Computed values

Rh4Pt5 (I4/mmm); PBEsol; density of states within about 0.4 eV of the Fermi level 1.591 states/eV per atom; shear modulus (Hill average) 119.7 GPa; Young's modulus (Hill average) 316.1 GPa; elastic constant C11 462.7 GPa; elastic constant C12 184.8 GPa; elastic constant C13 230.7 GPa
V6IrRh (Pm-3); r2SCAN; density of states within about 0.4 eV of the Fermi level 0.788 states/eV per atom; energy of mixing from V3Ir and V3Rh in the Pm-3n structure 0.736 meV/atom
Sc4BiAs2 (P21/m), neutral point defect V_Sc (8-fold site), 28-atom cell; PBEsol; density of states within about 0.4 eV of the Fermi level 0.656 states/eV per atom
Sc4Pd2CuIn (R-3m); optB88-vdW; density of states within about 0.4 eV of the Fermi level 0.797 states/eV per atom
PdPtSn (P-62m); HSE06 (remark: doubtful); density of states within about 0.4 eV of the Fermi level 0.223 states/eV per atom
MgTi2Sn (P4/mmm), neutral point defect V_Mg, 32-atom cell; HSE06; density of states within about 0.4 eV of the Fermi level 0.652 states/eV per atom
Mo3Ni (Pm-3n), neutral point defect V_Ni, 32-atom cell; r2SCAN; density of states within about 0.4 eV of the Fermi level 1.033 states/eV per atom
NbWSi3C5 (P3m1), point defect N_C (site 4 of 5), 1 in 20; rMS-RPBEl; density of states within about 0.4 eV of the Fermi level 0.311 states/eV per atom